{"compound": "monoclinic CdHg2ZnS4", "space_group": "Cm, monoclinic", "method": "GGA-PBE", "remark": "doubtful", "energy of formation [eV per atom]": -0.40}